Calculated properties

Within optB86b-vdW, the AlNiRuMg (110) surface [F-43m, No. 216] (film 16.8 angstroms in thickness) (remark: doubtful) is found to have a density of states within about 0.2 eV of the Fermi level of 0.604 states/eV per atom. Within PBEsol, the Ir<sub>2</sub>Ba<sub>2</sub>BGe<sub>2</sub> (010) surface [C2/m, No. 12] (film 6.4 angstroms in thickness) is found to have a density of states within about 0.2 eV of the Fermi level of 0.430 states/eV per atom. Within r2SCAN-L, Co<sub>3</sub>Ir<sub>4</sub>Ru [P4/mmm, No. 123] is found to have a density of states within about 0.2 eV of the Fermi level of 1.135 states/eV per atom, a spin polarisation near the Fermi level of -12.94 % and a largest spin moment on one atom of 1.496 μB. Within BEEF-vdW, the GaCoFe (100) surface [I4mm, No. 107] (film 5.7 angstroms in thickness) is found to have a density of states within about 0.2 eV of the Fermi level of 0.753 states/eV per atom and a largest spin moment on one atom of 2.510 μB. Within r2SCAN, the Al<sub>3</sub>PdSr (100) surface [I4mm, No. 107] (film 8.7 angstroms in thickness) (remark: doubtful) is found to have a density of states within about 0.2 eV of the Fermi level of 0.458 states/eV per atom. Within HSE06, the RhMo<sub>2</sub>Ti<sub>2</sub> (110) surface [I4/mmm, No. 139] (film 6.6 angstroms in thickness) is found to have a density of states within about 0.2 eV of the Fermi level of 0.684 states/eV per atom. Within HSE06, the Cu<sub>4</sub>AuSc<sub>5</sub> (101) surface [P4/mmm, No. 123] (film 12.7 angstroms in thickness) is found to have a density of states within about 0.2 eV of the Fermi level of 0.511 states/eV per atom. Ir<sub>2</sub>SrSi<sub>2</sub> [P4/nmm, No. 129] was studied in OFR2, where its density of states within about 0.2 eV of the Fermi level equals 0.445 states/eV per atom. Within PBEsol, the GaPdSrBa (11-20) surface [R3m, No. 160] (film 4.4 angstroms in thickness) is found to have a density of states within about 0.2 eV of the Fermi level of 0.910 states/eV per atom. Within r2SCAN, the (001) surface of YbNiGa [Pnma] (14.7 Å film) (remark: doubtful) is found to have a density of states within about 0.2 eV of the Fermi level of 1.594 states/eV per atom. A (10-10) film of Zr6AlAs2 (about 13 Å thick (on the ordered crystal's own axes), with Hf for the outermost Zr) was studied in HISS, where its density of states within about 0.2 eV of the Fermi level equals 0.533 states/eV per atom. the NiHf<sub>2</sub>Si<sub>2</sub> (010) surface [C2/m, No. 12] (film 3.8 angstroms in thickness) was studied in PBEsol, where its density of states within about 0.2 eV of the Fermi level equals 0.803 states/eV per atom. Within HSE12, the VNbCSn (11-20) surface [P-6m2, No. 187] (film 7.9 angstroms in thickness) is found to have a density of states within about 0.2 eV of the Fermi level of 0.394 states/eV per atom. The (100) surface of NaAlSi [P4/nmm] (10.3 Å film) was studied in LDA, where its density of states within about 0.2 eV of the Fermi level equals 0.179 states/eV per atom. Within r2SCAN, a 2D slab of SnTiSSe<sub>3</sub> [Pm, No. 6] (layer number N = 1) is found to have a density of states within about 0.2 eV of the Fermi level of 0.180 states/eV per atom. the MnTi<sub>6</sub>P<sub>2</sub> (10-10) surface [P-62m, No. 189] (film 11.7 angstroms in thickness) was studied in PBEsol, where its density of states within about 0.2 eV of the Fermi level equals 0.989 states/eV per atom, its spin polarisation near the Fermi level equals 16.20 % and its largest spin moment on one atom equals 0.410 μB.